Q: What does r²SCAN give for tetragonal AgMn$_2$GaSe$_4$ (I-42m, #121) (with the lattice vectors of AgZn$_2$GaSe$_4$)?
A: The mean distance to the nearest neighbour is 2.438 Å and the mean distance from the Mn site to its 4 nearest neighbours is 2.497 Å.

Q: What does PBEsol give for hexagonal Ni$_3$O (P6$_3$22, #182) (with the lattice vectors of Ni$_3$N)?
A: The mean distance to the nearest neighbour is 1.894 Å and the mean distance from the O site to its 6 nearest neighbours is 1.894 Å.

Task: estimate the r2SCAN+D3(BJ) result for ZrSSe (Cm) (on the lattice of MoSSe).
Answer: mean distance to the nearest neighbour 2.480 Å and mean distance from the Zr site to its 6 nearest neighbours 2.555 Å

Task: estimate the r²SCAN result for metacinnabar (HgS) (under uniaxial strain of -3.6% in the [111] direction, other dimensions fixed).
Answer: mean distance to the nearest neighbour 2.538 Å, shortest distance from S to its first shell of neighbours 2.538 Å and longest distance from S to its first shell of neighbours 2.555 Å

Q: What does r2SCAN+rVV10 give for SbBSe (R-3m) (+4.5% biaxial strain in the (0001) plane, other dimensions held)?
A: The mean distance to the nearest neighbour is 2.527 Å, the shortest distance from Se to its first shell of neighbours is 2.739 Å and the longest distance from Se to its first shell of neighbours is 2.739 Å.

Task: estimate the HSE06 result for ZnGa$_2$O$_4$ spinel (under biaxial strain of +1.5% in the (001) plane, other dimensions fixed).
Answer: mean distance to the nearest neighbour 2.000 Å, shortest distance from Zn to its first shell of neighbours 2.007 Å and longest distance from Zn to its first shell of neighbours 2.007 Å

Q: What does r²SCAN give for hexagonal SrAg$_2$Sn$_3$ (P6/mmm, #191) (with the lattice vectors of SrAg$_2$Al$_3$)?
A: The mean distance to the nearest neighbour is 2.824 Å and the mean distance from the Sn site to its 8 nearest neighbours is 2.776 Å.

Q: What does PBEsol give for orthorhombic Zr$_2$Ag (Cmmm, #65) (with the lattice vectors of Ti$_2$Ag)?
A: The mean distance to the nearest neighbour is 2.778 Å and the mean distance from the Zr site to its 12 nearest neighbours is 2.862 Å.